Calculated properties

| crystal | space group | functional | remark | result | expt. |
|---|---|---|---|---|---|
| Na6Be8O11 | P-1 | r2SCAN | - | linear pressure coefficient of E_g 67.0 meV/GPa; theoretical volume deformation potential of the band gap a_V -4.59 eV; theoretical hydrostatic deformation potential of the lowest direct gap (dE/d ln V) -4.73 eV; inverse volume compressibility 68.5 GPa | - |
| C5H5BrN2 | P21/c | r²SCAN+rVV10 | - | linear pressure coefficient of E_g -87.9 meV/GPa; theoretical volume deformation potential of the band gap a_V 1.03 eV; theoretical hydrostatic deformation potential of the lowest direct gap (dE/d ln V) 0.70 eV; inverse volume compressibility 11.7 GPa | - |
| HfTiFe2Ir2Al2 | P-4m2 | r2SCAN | - | linear pressure coefficient of E_g 4.3 meV/GPa; theoretical volume deformation potential of the band gap a_V -0.95 eV; theoretical hydrostatic deformation potential of the lowest direct gap (dE/d ln V) -0.99 eV; inverse volume compressibility 222 GPa | - |
| SrSnS3 | Pnma | r2SCAN | - | linear pressure coefficient of E_g -16.3 meV/GPa; theoretical volume deformation potential of the band gap a_V 0.90 eV; inverse volume compressibility 55.4 GPa | - |
| C14H22O8P2S2 | P-1 | r²SCAN+rVV10 | - | linear pressure coefficient of E_g -90.1 meV/GPa; theoretical volume deformation potential of the band gap a_V 1.17 eV; theoretical hydrostatic deformation potential of the lowest direct gap (dE/d ln V) 0.64 eV; inverse volume compressibility 13.0 GPa | - |
| Cs2SrV4O12 | P4/mmm | r2SCAN | - | linear pressure coefficient of E_g 10.3 meV/GPa; theoretical volume deformation potential of the band gap a_V -0.54 eV; theoretical hydrostatic deformation potential of the lowest direct gap (dE/d ln V) -0.54 eV; inverse volume compressibility 52.8 GPa | - |
| BiGeSbO6 | P312 | r2SCAN | - | linear pressure coefficient of E_g 14.0 meV/GPa; theoretical volume deformation potential of the band gap a_V -2.13 eV; theoretical hydrostatic deformation potential of the lowest direct gap (dE/d ln V) -2.14 eV; inverse volume compressibility 153 GPa | - |
| AgInGeTe4 | I-4 | r²SCAN+rVV10 | - | linear pressure coefficient of E_g -88.1 meV/GPa; theoretical volume deformation potential of the band gap a_V 2.87 eV; theoretical hydrostatic deformation potential of the lowest direct gap (dE/d ln V) -1.05 eV; inverse volume compressibility 32.6 GPa | - |
| Ba2NbMoN5 | Cmc21 | r2SCAN | - | linear pressure coefficient of E_g 3.3 meV/GPa; theoretical volume deformation potential of the band gap a_V -0.29 eV; theoretical hydrostatic deformation potential of the lowest direct gap (dE/d ln V) -0.73 eV; inverse volume compressibility 88.0 GPa | - |
| La4PtO7 | C2/m | r2SCAN | - | linear pressure coefficient of E_g 14.9 meV/GPa; theoretical volume deformation potential of the band gap a_V -1.78 eV; theoretical hydrostatic deformation potential of the lowest direct gap (dE/d ln V) -3.11 eV; inverse volume compressibility 119 GPa | - |
| Cu2Mn3O8 | C2/m | r²SCAN+U | - | linear pressure coefficient of E_g -3.3 meV/GPa; theoretical volume deformation potential of the band gap a_V 0.50 eV; theoretical hydrostatic deformation potential of the lowest direct gap (dE/d ln V) 0.50 eV; volume scaling exponent of the magnetic moment 0.37; inverse volume compressibility 153 GPa | - |
| K(O2)F2 | C2/m | r²SCAN+rVV10 | - | linear pressure coefficient of E_g -84.4 meV/GPa; theoretical volume deformation potential of the band gap a_V 1.50 eV; theoretical hydrostatic deformation potential of the lowest direct gap (dE/d ln V) 1.24 eV; volume scaling exponent of the magnetic moment 0.35; inverse volume compressibility 17.7 GPa | - |
| MgSnSe2 | R-3m | r2SCAN | - | linear pressure coefficient of E_g -63.3 meV/GPa; theoretical volume deformation potential of the band gap a_V 3.75 eV; theoretical hydrostatic deformation potential of the lowest direct gap (dE/d ln V) 0.77 eV; inverse volume compressibility 59.2 GPa | - |
| PbGe4O9 | C2 | r2SCAN | - | linear pressure coefficient of E_g 27.6 meV/GPa; theoretical volume deformation potential of the band gap a_V -3.23 eV; inverse volume compressibility 117 GPa | - |
| tantalum tetrachloride | C2/m | r²SCAN+rVV10 | - | linear pressure coefficient of E_g -46.2 meV/GPa; theoretical volume deformation potential of the band gap a_V 0.77 eV; theoretical hydrostatic deformation potential of the lowest direct gap (dE/d ln V) 0.51 eV; inverse volume compressibility 16.7 GPa | - |
| Sr2CuZn2P3 | P63/mmc | r2SCAN | - | linear pressure coefficient of E_g -17.7 meV/GPa; theoretical volume deformation potential of the band gap a_V 1.25 eV; theoretical hydrostatic deformation potential of the lowest direct gap (dE/d ln V) -1.86 eV; inverse volume compressibility 70.6 GPa | - |
| K3SmAs2S8 | C2/c | r²SCAN+rVV10 | 4f levels left out | linear pressure coefficient of E_g -58.0 meV/GPa; theoretical volume deformation potential of the band gap a_V 1.04 eV; theoretical hydrostatic deformation potential of the lowest direct gap (dE/d ln V) 1.09 eV; inverse volume compressibility 18.0 GPa | - |
| BaSn(PO4)2 | C2/m | r2SCAN | - | linear pressure coefficient of E_g 73.8 meV/GPa; theoretical volume deformation potential of the band gap a_V -4.31 eV; theoretical hydrostatic deformation potential of the lowest direct gap (dE/d ln V) -3.76 eV; inverse volume compressibility 58.3 GPa | - |
| C14H10O2 | P-1 | r²SCAN+rVV10 | - | linear pressure coefficient of E_g -89.7 meV/GPa; theoretical volume deformation potential of the band gap a_V 1.03 eV; theoretical hydrostatic deformation potential of the lowest direct gap (dE/d ln V) 1.03 eV; inverse volume compressibility 11.5 GPa | - |
| Bi3In5O12 | Ia-3d | r2SCAN | - | linear pressure coefficient of E_g 10.2 meV/GPa; theoretical volume deformation potential of the band gap a_V -1.35 eV; theoretical hydrostatic deformation potential of the lowest direct gap (dE/d ln V) -1.21 eV; inverse volume compressibility 133 GPa | - |
| Cu2CdGeTeSe3 | Cm | r²SCAN+rVV10 | - | linear pressure coefficient of E_g 50.7 meV/GPa; theoretical volume deformation potential of the band gap a_V -3.21 eV; theoretical hydrostatic deformation potential of the lowest direct gap (dE/d ln V) -3.21 eV; inverse volume compressibility 63.3 GPa | - |
| fresnoite-type (NH4)2V3O8 | - | r²SCAN+U+rVV10 | - | linear pressure coefficient of E_g -21.6 meV/GPa; theoretical volume deformation potential of the band gap a_V 0.71 eV; theoretical hydrostatic deformation potential of the lowest direct gap (dE/d ln V) 0.74 eV; volume scaling exponent of the magnetic moment 0.07; inverse volume compressibility 32.9 GPa | - |
| C7H8MnO7 | P3221 | r²SCAN+rVV10 | - | linear pressure coefficient of E_g -122 meV/GPa; theoretical volume deformation potential of the band gap a_V 3.75 eV; theoretical hydrostatic deformation potential of the lowest direct gap (dE/d ln V) 3.71 eV; volume scaling exponent of the magnetic moment 0.07; inverse volume compressibility 30.7 GPa | - |
| CAS2 | P-1 | r2SCAN | - | linear pressure coefficient of E_g 51.8 meV/GPa; theoretical volume deformation potential of the band gap a_V -4.49 eV; inverse volume compressibility 86.7 GPa | CaAl2Si2O8 (anorthite P-1): bulk modulus = 81 GPa (single crystal, isothermal, K' fixed at 4, Al-Si order parameter 0.82, single-crystal X-ray diffraction) |